First-principles data

HfO2 (amorphous) on MoS2 (monolayer), O atom (bonded to 1 H at 0.96 Å and 2 Hf at 2.12 to 2.18 Å; 1.2 Å into the amorphous HfO2 from the interface) in a stack / HSE06 on HSE06+D3(BJ) geometries (remark: one small model of the interface) / q_IAO(O) in the ground state: -0.78 e
tungstenite (tungsten disulfide) [No. 194], P dopant on a S site (P_S) / DD-RSH-CAM (remark: may be too deep; this method missed its lab check) / acceptor ionization energy (0/-): 0.17 eV / (0/-) level's depth below the conduction band minimum: 1.45 eV
zirconium monosilicide [No. 63], zirconium-on-silicon-site plus silicon monovacancy pair / RPBE + transition-state theory with r²SCAN vibrations (remark: the same calculation in r2SCAN missed its lab check on diffusion in compounds) / log10 Dd ∥ a (defect diffusivity in cm²/s, T = 300 °C): -32.9
gas-phase dissociative ionization e⁻ + SiCl2(OiPr) → SiCl2⁺ + OiPr + 2 e⁻ / PBE0-D3(BJ)//ωB97X-D3(BJ) (remark: not checked against measurements) / 0 K thermochemical threshold energy: 12.57 eV
indium gallium oxide (amorphous, 3 In per 1 Ga), Ga atom (bonded to 4 O; 3.35 Å from the defect) at an O vacancy holding one H (charge +1; as H on metal; the missing O was bonded to 2 In and 2 Ga; nearest metals Ga at 2.0 Å, In at 2.1 Å, Ga at 2.3 Å, In at 2.7 Å and Ga at 3.3 Å) / LAK on r²SCAN geometries (remark: such values missed their lab check; a learned potential made the glass; the sign means little, as η is near 1) / ⁷¹Ga quadrupole coupling constant (C_Q): -11.9 MHz
clean (100) surface of TiN, reaction WF6 → WF5* + F* at a full inhibitor layer of butanethiol (bound by BuSH → C4H9S* + ½ H2; 5.6 per nm²), surface cell area 1.78 nm² / rev-vdW-DF2//r²SCAN+rVV10 (remark: not checked against measurements; an unconfirmed saddle; other bonds change too; the inhibitors move aside, over an unknown barrier; the reference layer relaxed to a lower form) / ΔE‡ relative to the separated reactants: 1.77 eV / inhibitor-induced shift in transition-state energy (inhibited minus uninhibited surface, each at its best site): 4.13 eV
As substituting for Si at the coincidence interface of tetragonal WSi2(110) with N-terminated TiN(111), solute replacing the most open Si atom, one per 0.71 nm², 4:9 surface-cell coincidence, 0.2° rotation, strain on TiN 1.2% and 0.4% / r2SCAN meta-GGA (remark: not checked against measurements; an idealized interface, with no sites tried inside the TiN) / segregation energy from substitutional solution in the WSi2 bulk (negative when the solute is bound): -0.96 eV
the reaction AlH2Cl* → AlH2* + Cl* on Ir(111) / rev-vdW-DF2 (remark: this method puts whole depositions too far uphill; a bond is so stretched that an adsorbate may be little more than its pieces) / energy of reaction with all species adsorbed separately: 1.05 eV
dissociation of adsorbed PF2 into adsorbed PF and F on Rh(111) / RPBE//rev-vdW-DF2 / forward activation barrier from the adsorbed reactant: 0.91 eV
WSi2 [I4/mmm], free-standing 1.65 nm diameter [110] nanowire, 72 atoms per repeat, as W24Si48 / PBEsol on rescaled r²SCAN geometries (remark: functionals differ widely on its moments; its moments gain little, and may vanish with more k-points) / max. site magnetic moment: 0.00 μB
β-silicon nitride, H–vacancy defect pair (H_i–v_N), charge -1, spin 1/2, on the N site with 3 Si at a mean 1.74 Å, about C1 symmetry, nucleus: Si with 4 N at 1.71 to 1.74 Å, 5.48 Å from the atom with the most spin / DD-PBE0 on HSE06 geometries (remark: this charge is never the stable one) / integrated spin magnetization in the atom's Voronoi volume: 0.011 electrons
CH2CCHCCH2 adsorbed on Ni/Si-terminated NiSi(010) (axes b < a < c) / r²SCAN+rVV10//rev-vdW-DF2 (remark: the same calculation in rev-vdW-DF2 missed its lab check) / formation energy ΔEf with respect to gaseous CH4 and H2: 4.65 eV
4H-silicon carbide, interstitial W atom (W_i), total spin moment of 1 μB in the +1 charge state and 0 μB in the 0 charge state / r2SCAN meta-GGA (remark: such barriers missed their lab check, and real ones can be far lower) / classical electron trapping barrier from configuration-coordinate potential energy curves, defect charge +1 before capture: 0.40 eV / Eb (Marcus), electron capture, q = +1: 0.25 eV / hole capture barrier from Marcus theory (initial charge state 0): 0.85 eV
amorphous InGaZnO4 with a low mass density of 5.24 g cm⁻³, Ga atom (bonded to 4 O; 3.56 Å from the defect) at an O vacancy holding one H (charge +1; as H on metal; the missing O was bonded to 2 Ga and 1 Zn; nearest metals Ga at 1.8 Å, Ga at 1.9 Å, Zn at 2.6 Å, Zn at 3.0 Å and Zn at 3.2 Å) / r2SCAN meta-GGA (remark: such values missed their lab check; a learned potential made the glass) / ⁷¹Ga quadrupole coupling constant (C_Q): 21.4 MHz / EFG asymmetry parameter η: 0.63
gas-phase reaction GaMe2(SiH3) → GaMe(SiH3) + Me / CCSD(T)//PBE0-D3(BJ) (remark: not checked against measurements) / BDE_298: 309.3 kJ/mol
gaseous SiF2(OMe), name: difluoro(methoxo)silicon / ωB97M-V without VV10//ωB97X-D3(BJ) (remark: not checked against measurements) / mean static electronic polarisability: 6.56 Å3
acid hydrolysis of the Ge–O bond in the GeO2 cluster model Ge(OH)3-OGeH3 by aqueous H3O⁺, with 3 extra explicit water molecules and 1 M etchant, via an associative route / r²SCAN-D4/SMD//B3LYP-D4 (remark: this method missed its lab check; probably too high, as the hydronium must stay beside the bond) / G_rel of the reactant complex (RC) at 25 °C, with the infinitely separated reactants set to zero: 26.0 kJ/mol / Gibbs free energy difference ΔG at 25 °C of transition state 1 (Ge-O formation accompanied by H transfer) with respect to the sum of the isolated reactants: 32.6 kJ/mol / free energy of the adduct intermediate relative to the isolated reactants at 25 °C: 33.1 kJ/mol / Gibbs free energy ΔG at 25 °C of the second transition state, involving cleavage of the Ge–O bond and 2 hydrogen transfers, referenced to infinitely separated reactants: 45.3 kJ/mol / ΔG of the product complex vs. separated reactants (25 °C): 28.1 kJ/mol
amorphous HfO2 with 6.7 OH per nm², reaction O-H* + HfCl4 → O-HfCl3* + HCl at a full inhibitor layer of trimethoxy(propyl)silane (bound by Si(nPr)(OMe)3 + H* → SiC5H13O2* + CH4O; 2.5 per nm²), 1.19 nm² cell, gas at 10 Pa / transition-state theory on optB88-vdW//r²SCAN+rVV10 (remark: not checked against measurements; from a constrained structure, not a true saddle; one patch of a glass that a learned potential made; the true top may be higher; with estimated vibrations) / log10(r_net / s⁻¹) per site at 150 °C, competing reactions neglected: -7.1 / log10(r_net / s⁻¹) per site at 250 °C, competing reactions neglected: -5.8 / log10(r_net / s⁻¹) per site at 350 °C, competing reactions neglected: -5.1
surface reaction AlI3(a) → AlI2(a) + I(a) on the Al termination of θ-CuAl2(001) in the presence of preadsorbed Cu (21.9 atoms per nm²), supercell area of 1.46 nm² / r²SCAN+rVV10//rev-vdW-DF2 (remark: the same calculation in rev-vdW-DF2 missed its lab check on clean surfaces' barriers; the layer has a lower arrangement that the search missed; the surface itself rearranges; the layer rearranges into a lower form than its reference; the layer is metastable; no saddle was found on the path; a reactant or product has no intact minimum; further bonds break past the saddle) / highest energy on the proposed pathway, relative to the vapor-phase reactant: -3.90 eV
(110) face of bare tantalum, ordered monolayer of the thiol C6H6S (R-SH → RS* + ½ H2, R = phenyl), coverage 4.35 molecules nm⁻², 2 per surface cell / r²SCAN+rVV10 on rev-vdW-DF2 geometries (remark: this kind of calculation missed its lab check; such changes were mostly too negative) / ΔΦ: -2.29 eV
La5Pb3As [No. 193], r2SCAN lattice parameters and atomic positions / LAK + Boltzmann transport with a constant mean free path (remark: the same calculation in r2SCAN missed its lab check; its Fermi surface is small, so slight doping could change this greatly; the mean Hall coefficient's sign depends on the scattering that is assumed) / ordinary low-field Hall coefficient RH for B ∥ a at 295 K (negative for electrons): 96.0 ×10⁻¹⁰ m³/C / ordinary Hall resistivity per unit field ρH/B at 295 K for weak B along c (negative for electron-like conduction): -283 ×10⁻¹⁰ m³/C / ordinary Hall effect (OHE) coefficient averaged over orientations at 295 K (weak field, negative for electrons): -30.3 ×10⁻¹⁰ m³/C
gaseous Si(iBu)Cl3⁻, doublet, anion of: trichloro(isobutyl)silane / ωB97X-D3(BJ) / lowest Hirshfeld spin population among the chlorine atoms: 0.05 / highest Cl Hirshfeld spin population: 0.17
the gas-phase ion-pair formation e⁻ + IrCp(CO)(NH3) → IrCp(CO)⁻ + NH3⁺ + e⁻ / ωB97M-V//ωB97X-D3(BJ) (remark: not checked against measurements) / 0 K thermochemical threshold energy: 10.11 eV
Ta2Te3 [C2/m], r2SCAN structure, axes b < c < a / LAK (remark: without dispersion, so weakly bound layers or chains may lie too far apart) / ratio λ/⟨σ⟩ of mean free path to direction-averaged conductivity (constant λ): 59.1 ×10⁻¹⁶ Ω m²